Simulation summary

compound & case & theory & result \\
\hline
gas-phase protolysis MoO2(acac)2 + HCOOH → MoO2(HCOO)(acac) + Hacac & Hacac: acetylacetone (enol), acac: acetylacetonate & ωB97X-D3(BJ) & distance between the newly bonded Mo and O atoms in the first product 2.05 Å; Mayer bond order (MBO) of the newly formed Mo–O bond in the first product 0.95; Hirshfeld stockholder charge on the first product's molybdenum atom 0.95 e; new H–O bond length in the second product 1.01 Å; H-O Mayer BO (bond formed, product 2) 0.86 \\
product-complex minimum on the gas-phase potential energy surface for MoO$_2$Br$_2$ + Si(NH$_2$)$_3$ → MoOBr$_2$ + Si(O)(NH$_2$)$_3$ & doublet; second reactant: a molecular model of a K centre, which is a threefold Si with an unpaired electron; surface modeled: silicon nitride & ωB97X-D3(BJ) & Mo–O distance (bond broken in the reaction) 1.94 Å; Mo-O Mayer bond order (bond broken by the reaction) 0.80; Si-O bond distance (bond that forms during the reaction) 1.63 Å; Mayer bond order of the Si–O bond formed in the reaction 1.22 \\
gas-phase protolysis MoO2(acac)2 + H2O2 → MoO2(acac)(OOH) + Hacac & Hacac: acetylacetone (enol), acac: acetylacetonate & ωB97X-D3(BJ) & R_Mo–O (reacting bond in reactant 1) 2.00 Å; BO_Mayer(Mo–O) of the reacting bond in reactant 1 0.95; Mo Hirshfeld charge (first reactant) 0.93 e; length of the reacting H–O bond in the second reactant 0.97 Å; Mayer bond order (MBO) of the reactive H–O bond in the second reactant 0.98 \\